Computed values

Compound	Space group	System	Method	Remark	Result
NaMgAsO4	I-4	-	GGA-PBEsol	-	frequency of the lowest Γ-point optical mode (negative values denote imaginary frequencies) 143.3 1/cm; direction-averaged optical dielectric constant 2.482; direction-averaged lattice contribution to the thermal conductivity at 300 K 3.748 W/(m K); lattice thermal conductivity perpendicular to the c axis at 300 K 4.122 W/(m K); lattice thermal conductivity κL along c at 300 K 3.000 W/(m K); Tr(κL)/3 at 300 K with zero isotopic mass variance 3.752 W/(m K)
HgCdSe2	P4/mmm, tetragonal	-	HSE	-	frequency of the lowest Γ-point optical mode (negative values denote imaginary frequencies) 38.91 1/cm
AuCs4HCl2	P2/m, monoclinic	+0.5% uniaxial strain along [010]	GGA-PBEsol	-	frequency of the lowest Γ-point optical mode (negative values denote imaginary frequencies) 24.16 1/cm
V2CSn MAX phase	P6_3/mmc, hexagonal	-	SevenNet-l3i5 (machine-learned potential)	-	frequency of the lowest Γ-point optical mode (negative values denote imaginary frequencies) 57.19 1/cm
AlIn4N2P3	R3m, rhombohedral	-	GGA-PBEsol	-	frequency of the lowest Γ-point optical mode (negative values denote imaginary frequencies) 36.82 1/cm
Ga2AgSc3	P4/mmm, tetragonal	-	PET-OMat-S (machine-learned potential)	doubtful: it relaxed to a cell whose proportions differ from the given one's by over 8%	frequency of the lowest Γ-point optical mode (negative values denote imaginary frequencies) 83.75 1/cm
Cu4NbIn	F-43m, cubic	-	GGA-PBEsol	-	frequency of the lowest Γ-point optical mode (negative values denote imaginary frequencies) 90.33 1/cm
Sn3Si2	Imm2, orthorhombic	+1% uniaxial strain along [010]	SevenNet-l3i5 (machine-learned potential)	-	frequency of the lowest Γ-point optical mode (negative values denote imaginary frequencies) 34.53 1/cm
GaAlY6Se4	C2/m, monoclinic	+1.5% biaxial strain in the (001) plane, other dimensions held	GGA-PBEsol	-	frequency of the lowest Γ-point optical mode (negative values denote imaginary frequencies) 79.75 1/cm
Hg4Zn2Se3S3	P1, triclinic	on the lattice of Cd2Hg4Se3S3	r²SCAN	-	frequency of the lowest Γ-point optical mode (negative values denote imaginary frequencies) 25.37 1/cm
AlB2-type ScB2	-	+0.8% biaxial strain in the (0001) plane	HSE12s	-	frequency of the lowest Γ-point optical mode (negative values denote imaginary frequencies) 424.0 1/cm
Zr3GeO8	I-42m, tetragonal	-	r²SCAN	-	frequency of the lowest Γ-point optical mode (negative values denote imaginary frequencies) 133.5 1/cm; direction-averaged lattice contribution to the thermal conductivity at 300 K 4.644 W/(m K); lattice thermal conductivity κL along c at 300 K 4.261 W/(m K); Tr(κL)/3 at 300 K with zero isotopic mass variance 4.672 W/(m K)
PtV2	Fmmm, orthorhombic	-	r²SCAN	-	frequency of the lowest Γ-point optical mode (negative values denote imaginary frequencies) 119.3 1/cm
CuLaBaS2Se	Cmcm, orthorhombic	-	GGA-PBEsol	-	frequency of the lowest Γ-point optical mode (negative values denote imaginary frequencies) 42.06 1/cm; direction-averaged optical dielectric constant 6.856; directionally averaged long-wavelength refractive index 2.618
Ga2In3P2Sb3	C2, monoclinic	-1.6% biaxial strain in the (010) plane	GGA-PBEsol	-	frequency of the lowest Γ-point optical mode (negative values denote imaginary frequencies) 56.05 1/cm
Zn4BeTe5	R3m, rhombohedral	-	PET-OMAD-S (machine-learned potential)	-	frequency of the lowest Γ-point optical mode (negative values denote imaginary frequencies) 30.33 1/cm; direction-averaged lattice contribution to the thermal conductivity at 300 K 15.54 W/(m K); lattice thermal conductivity perpendicular to the c axis at 300 K 16.44 W/(m K); Tr(κL)/3 at 300 K with zero isotopic mass variance 16.17 W/(m K)